DFT results

- am-Ga2O3, Ga atom (bonded to 5 O at 1.83 to 2.22 Å), undefected host, quenched structure no. 2: HSE06 on r²SCAN geometries (remark: such values missed their lab check; a learned potential made the glass) NQCC C_Q for Ga-71 15.9 MHz
- Ni(100) slab, initially bare, with H surface coverage of 12.5 atoms per square nanometre, reaction 1/2 H2(g) → H(surface), A = 0.96 nm² per surface cell: rev-vdW-DF2//r²SCAN+rVV10 (remark: r2SCAN+rVV10 missed its lab check; its electronic state is in doubt) mean differential reaction energy over the range from zero to this coverage -0.53 eV, avg. reaction energy, initial coverage 8.3 nm⁻², final coverage as stated -0.54 eV
- HfI4 on trimethylsilylated α-cristobalite SiO2(101) (2.4 OSiMe3 and 2.4 OH per nm²), undissociated, 0.61 molecules/nm²: rev-vdW-DF2//r²SCAN+rVV10 (remark: not checked against measurements; distant slab atoms move, so it may depend on the cell's size; one of several forms of this termination) energy of adsorption, negative when adsorption is favorable -0.46 eV
- gas-phase reaction Ge(triaz)2 → Ge(triaz) + triaz, triaz: 1,3-diisopropyltriazenido: PBE0-D3(BJ) (remark: not checked against measurements) bond dissociation enthalpy, ΔH_298 263.8 kJ mol⁻¹, entropy change of the reaction at 298 K and 1 bar 228 J/(mol K)
- bare Ir(111) slab, N atom (bonded to 2 H and C, and to Ir of the surface) of intact adsorbed aniline, θ = 0.98 nm⁻²: RPBE ΔSCF on r²SCAN+rVV10 geometries (remark: its lab check passed, but had no case like this) BE(N 1s) relative to the Fermi edge with single-line experimental calibration 400.32 eV
- indium-doped Ga0.75Sc0.25N, rocksalt phase, doping level 2.08% of cation sites, fully relaxed Ga35Sc12InN48 supercell, one special quasi-random structure: DFT (r2SCAN) (remark: the same calculation in r2SCAN+rVV10 missed its lab check) relative energy with respect to the wurtzite phase 524.9 meV per formula unit
- layered hexagonal (held flat) GaN with Mg on 16.7% of the cation sites and Nb on 8.33% of the cation sites, stress-free, one quasi-random Ga36Mg8Nb4N48 cell: HSE06 on r²SCAN+rVV10 geometries (remark: not checked against measurements) relative energy with respect to the wurtzite phase 324.1 meV per formula unit
- bond scission in adsorbed SiHF2 yielding SiF2* + H* on the Si/Ti-terminated (131) plane of the C54 polymorph of TiSi2 (Miller indices for a < b < c): harmonic transition-state theory on optB88-vdW//rev-vdW-DF2 (remark: the same calculation in rev-vdW-DF2 missed its lab check on barriers) log10 of the forward rate coefficient in s⁻¹ at 200 °C 7.7, log10 of the forward rate coefficient in s⁻¹ at 300 °C 8.8, log10 of the forward rate coefficient in s⁻¹ at 400 °C 9.5, log₁₀(k_−1/s⁻¹), reverse step, per site with θ = 1 for each reacting adsorbate, T = 300 °C 9.5
- aqueous cleavage of the Si-N bond of Si(SiH3)(NH2)2-NHSiH3 (a cluster model of silicon-rich nitride) by HF, associative attack at 1 molar etchant, with 3 more water molecules included explicitly: PBE0-D3(BJ)/SMD//B3LYP-D4 (remark: this method missed its lab check) complexation free energy at 25 °C (reactant complex minus separated reactants) 1.2 kJ mol⁻¹, relative Gibbs energy of intermediate 1 (adduct, 25 °C, separated reactants = 0) -42.9 kJ mol⁻¹, Gibbs energy ΔG of the 2nd intermediate (addition complex) relative to the infinitely separated reactants at 25 °C -3.0 kJ mol⁻¹, G(TS3, Si-O forming) − G(separated reactants) at 25 °C 29.3 kJ mol⁻¹, ΔG(INT3, adduct) vs. separated reactants at 25 °C -40.2 kJ mol⁻¹, Gibbs free energy of the fourth intermediate (adduct) relative to the separated reactants at 25 °C -11.6 kJ mol⁻¹
- isolated neutral Be–K diatomic system, lowest-energy electronic solution found, vs. two non-interacting atoms: scalar-relativistic Hartree-Fock (remark: not checked against measurements) potential energy of interaction with the atoms 0.3 Å apart 839.2 eV, potential energy of interaction with the atoms 0.35 Å apart 587.6 eV, potential energy of interaction with the atoms 0.4 Å apart 423.9 eV, potential energy of interaction with the atoms 0.45 Å apart 315.4 eV, potential energy of interaction with the atoms 0.5 Å apart 242.1 eV, potential energy of interaction with the atoms 0.6 Å apart 154.6 eV
- Al in place of one Mo atom 4.1 Å below the Si-terminated Mo3Si(110) surface: r²SCAN+rVV10 on rescaled rev-vdW-DF2 geometries (remark: the same calculation in rev-vdW-DF2 missed its lab check on pure metals) substitutional energy of Al at the Mo site (μ_Al and μ_Mo from the pure solids) 0.73 eV
- amorphous In-Ga-Zn-O (In:Ga:Zn = 4:1:1), Ga atom (bonded to 5 O; 3.41 Å from the defect) at an O vacancy holding one H (charge -1; as H on metal; the missing O was bonded to 2 In and 2 Ga; nearest metals Ga at 1.8 Å, Ga at 2.2 Å, In at 2.3 Å, In at 2.3 Å and Ga at 3.4 Å): DFT (r2SCAN) (remark: not checked against measurements; a learned potential made the glass; the structure isn't a minimum in HSE06; it may ionize in a larger cell; metals trap two of the electrons, and in HSE06 such forms are almost never as stable as charge +1; without the cell's charged background, about 0.2 eV higher per unit of positive charge; with the core hole its sign may differ) Ga 1s binding energy shift in the initial-state approximation, relative to the Ga mean in the pristine film 0.08 eV, initial-state Ga 1s core-level binding energy shift relative to the same atom in the defect-free structure 0.27 eV
- polar orthorhombic (Pca21) HfO2 with Y on 6.25% of the cation sites and compensating vacancies on 1.56% of the O sites, stress-free, one quasi-random Hf30Y2O63 cell: DFT (PBEsol) (remark: not checked against measurements) average ion-clamped dielectric constant ε_∞ 5.06
- fourth transition state in the aqueous cleavage of the Si-N bond of Si(NH2)3-NHSi(NH2)3 (a cluster model of silicon nitride) by acid hydrolysis with H3O⁺, 3 further explicit waters, etchant at 1 mol/L, associative path; at this point: 2 H transfers: ωB97M-V/SMD//B3LYP-D4 Si-N Wiberg bond order (bond to the leaving group) 0.57, q_IAO(central Si) 1.75 e, IAO partial charge of the leaving nitrogen atom -1.00 e
- reaction producing GaF(OH)2(H2O) plus Zn(OH)2(H2O)2 from Zn(OH)(OGa(OH)2(H2O))(H2O)2 and HF in aqueous medium, 1 molar in pure water, molecules treated as undissociated, explicit solvent omitted: ωB97M-V/C-PCM//B3LYP-D4 (remark: checked against only a few measurements) change in Gibbs energy on reaction at 25 °C 46.2 kJ mol⁻¹
- amorphous AlF3, reaction Al* + 3 F* + HI(g) → Al vacancy + AlF2I(g) + HF(g) at a top Al atom (originally bonded to 5 F), 1.39 nm² cell: ωB97M-V//r²SCAN+rVV10 (remark: r2SCAN+rVV10 missed its lab check on which materials etch; one site of one small amorphous model) overall energy of reaction per atom etched 4.52 eV
- isolated neutral Ag–Au diatomic system, CM-frame energies, classical scattering off the repulsive wall of the lowest electronic state found: scalar-relativistic MP2 (remark: not checked against measurements) momentum-transport cross section for collisions at 100 eV 5.60 Å², momentum-transport cross section for collisions at 300 eV 3.67 Å²
- amorphous In-Ga-Zn-O (In:Ga:Zn = 5:1:3), Zn atom (bonded to 4 O at 1.92 to 2.10 Å), undefected host, quenched structure no. 3: DFT (r2SCAN) (remark: such values missed their lab check; a learned potential made the glass) ⁶⁷Zn quadrupolar coupling constant C_Q -23.5 MHz, quadrupolar asymmetry parameter η_Q 0.68
- the reaction SiBr2* → SiBr* + Br* on Si-terminated hexagonal MoSi2(10-11): harmonic transition-state theory on optB88-vdW//rev-vdW-DF2 (remark: the same calculation in rev-vdW-DF2 missed its lab check on barriers; the surface itself rearranges) log₁₀(k_−1/s⁻¹), reverse step, per site with θ = 1 for each reacting adsorbate, T = 300 °C 6.1
- a free-standing (-101) film of 8 cation layers cut from monoclinic (P21/c) Hf0.5Zr0.5O2, Hf and Zr in alternate planes, with 3 × (O replaced by 2 F) on each face per 35 Å² cell: r²SCAN+rVV10 (remark: the same calculation in HSE06 missed its lab check; the k-mesh can miss a band edge) bulk-referenced ionization potential (average of the two surfaces) 8.43 eV
- SiO2 on 3C-SiC(001), mean line of the regular C atoms inside the 3C-SiC in a stack: PBEsol ΔSCF on HSE06 geometries (remark: one small model of the interface) core-level C 1s binding energy (from the valence band maximum of 3C-SiC, calibrated to one measured line) 282.20 eV
- HfReSi in P-62m, no. 189, r²SCAN geometry: LAK + Boltzmann transport with a constant relaxation time (remark: the same calculation in r2SCAN missed its lab check on Hall coefficients for a constant mean free path; so anisotropic that a polycrystal's value can lie far from the mean) ordinary Hall coefficient R_0 at 295 K in a weak field parallel to a (negative for electron-like carriers) 8.84 ×10⁻¹⁰ m³/C, low-field ordinary Hall coefficient R_H at 295 K for B ∥ c 20.2 ×10⁻¹⁰ m³/C, ordinary Hall coefficient R_0 in the weak-field limit at 295 K, averaged over directions (negative for electron-like carriers) 12.6 ×10⁻¹⁰ m³/C
- low-density non-crystalline InGaZnO4 (mass density 4.75 g/cm³), O atom (neighbours Ga at 1.82 Å (which has 3 O), Zn at 1.94 Å (4 O), In at 2.07 Å (5 O); 2.84 Å from the defect) at an O vacancy (charge 0; the missing O was bonded to 2 In and 1 Ga; nearest metals In at 1.7 Å, Ga at 1.7 Å, In at 1.8 Å, Zn at 3.4 Å and In at 3.8 Å): r²SCAN with a full core hole (remark: such values missed their lab check; a learned potential made the glass) O K-edge NEXAFS onset shift referenced to the same atom without the defect -0.54 eV, shift of the intensity-weighted mean energy of the O K-edge absorption vs. the same atom with the defect absent 0.14 eV
- O at a subsurface interstitial site of Cu(110), 1.8 × 10¹⁴ O atoms/cm², most stable position down to a depth of 2.15 Å: rev-vdW-DF2 signed vertical distance of O above the clean slab's top atoms -2.27 angstrom, nearest-neighbor O–Cu distance 1.96 angstrom, Bader net atomic charge Q(O) -1.07 e